SiH3SiH2 adsorbed on Ru(0001) precovered with 11.8 Si per nm², 1.02 nm² cell
functional: optB88-vdW//rev-vdW-DF2
remark: the same calculation in rev-vdW-DF2 missed its lab check on clean surfaces; the surface itself rearranges; the layer rearranges into a lower form than its reference; an adsorbate has partly split; an adsorbed state may be short-lived
E_ads − E_ads(clean surface), positive if weaker: 3.07 eV

unsupported 8-cation-layer (011) slab cleaved from ferroelectric o-Hf0.5Zr0.5O2 (Pca21), polar axis c, Hf and Zr in alternate planes, with 2 × (OH⁻ added on the positive face and H⁺ added on the negative face) per 37 Å² cell
functional: one-shot HSE06 on r2SCAN+rVV10 orbitals and geometries
remark: not checked against measurements; sensitive to the arrangement of H; the k-mesh can miss a band edge
electron affinity of the P+ face measured from the bulk EC: 1.07 eV
E_vac − E_CBM(bulk) at the negative polar face: 0.22 eV

bare AlN(10-10), band of the symmetric C-H stretch of CH3 bonded to Si (2 modes per cell) at the reacting site after the step SiMe3(NMe2) → SiMe3* + NMe2*, 0.9 nm² cell
functional: rev-vdW-DF2
remark: the product may have lower forms
intensity-weighted harmonic frequency ΣI_iω_i/ΣI_i: 2933 cm⁻¹

isolated neutral B–K atom pair, lowest electronic state found, spin-unrestricted
functional: scalar-relativistic r2SCAN
expectation value of the total spin-squared operator S² at r = 2.2 Å: 2.01

O vacancy with 2 added H atoms near the amorphous Al2O3/bixbyite In2O3(001) interface, 2.4 Å into the bixbyite In2O3 from interface 1
functional: HISS
remark: one site in one model; shallow levels aren't counted; the passivant doesn't stay bonded at the defect; a nearby site is lower; a lower state of another sort isn't counted; its depth differs with its charge
stable charge state with the Fermi level at the valence band maximum of bixbyite In2O3: 4 e
q_stable (EF = E_CBM of bixbyite In2O3): 2 e

unsupported 5-cation-layer (110) slab cleaved from ferroelectric o-HfO2 (Pca21), polar axis c, bare
functional: r2SCAN+rVV10
remark: not checked against measurements
vertical distance from cation layer 1 to cation layer 2, counted from the face where the vacuum level is higher: 1.847 Å
vertical distance from cation layer 2 to cation layer 3, counted from the face where the vacuum level is higher: 1.606 Å
vertical distance from cation layer 3 to cation layer 4, counted from the face where the vacuum level is higher: 2.154 Å
vertical distance from cation layer 4 to cation layer 5, counted from the face where the vacuum level is higher: 1.328 Å

single N-for-O substitution in an amorphous InGaZnO4 model obtained by cooling at 270 K ps⁻¹, at an O site originally bonded to Ga at 1.84 Å, Zn at 2.05 Å, In at 2.14 Å, Zn at 2.18 Å
functional: DD-PBE0
remark: a learned potential made the glass; not checked against measurements, and a related check on crystals missed; one site in one model
transition level ε(+1/-1) measured down from the CBM: 1.68 eV
transition level ε(+1/-1) measured from the VBM: 1.66 eV

ionizing collision of an electron with a free TeOF3 molecule producing TeF3 + O⁺ + 2e
functional: ωB97M-V//ωB97X-D3(BJ)
remark: not checked against measurements
reaction threshold energy from thermochemistry at 0 K: 16.70 eV

clean Si-Co-Si trilayer-terminated CoSi2(111), C atom (in C8H21N2Si; bonded to 3 H and C; one of 4 alike) of reacted SiH2(NEt2)2 (split into C8H21N2Si (on Co and Si) and H (on Co)), coverage 0.91 per nm²
functional: r2SCAN ΔSCF on r2SCAN+rVV10 geometries
remark: not checked against measurements; other products may be lower; the hole is probably overscreened in this small cell
core-level C 1s binding-energy shift (relative to C bonded to 3 H and C in gaseous SiH2(NEt2)2, after adding the adsorbate-free surface's work function): 0.25 eV
final-state (screening) part of the C 1s shift (relative to C bonded to 3 H and C in gaseous SiH2(NEt2)2, after adding the adsorbate-free surface's work function): -1.66 eV

the aqueous equilibrium [Cu(H2O)6]²⁺ + C6H4N3⁻ ⇌ [Cu(C6H4N3)(H2O)4]⁺ + 2 H2O, ligand, in any protonation state: benzotriazole
functional: ωB97M-V/SMD//B3LYP-D4 with 12 explicit outer waters
remark: this method missed its lab check; the method's mean absolute error on like measurements is 1.8 log units
lg K for complex formation at 25 °C: 6.2
ΔrG° at 25 °C: -35.5 kJ/mol

As1 Cu1 Li2 (P63/mmc, No. 194), r2SCAN structure
functional: r2SCAN + Boltzmann transport with a constant mean free path
remark: not checked against measurements
three-axis-averaged transverse orbital Δρ/ρ(0) at Bℓ = 100 T nm (ℓ the mean free path): 3.7 %
three-axis-averaged transverse orbital Δρ/ρ(0) at Bℓ = 1000 T nm (ℓ the mean free path): 76 %
orbital LMR at B × MFP = 100 T nm (mean of three axes): 0.19 %
orbital LMR at B × MFP = 1000 T nm (mean of three axes): 3.2 %

zinc-blende silicon carbide, Br(C)
functional: DD-RSH-CAM
d_min(Br–Si), q = +3: 2.32 Å
distance of the Br atom from the lattice site, charge +3: 0.00 Å
d_min(Br–Si), q = +2: 2.34 Å
distance of the Br atom from the lattice site, charge +2: 0.01 Å
d_min(Br–Si), q = +1: 2.36 Å
distance of the Br atom from the lattice site, charge +1: 0.01 Å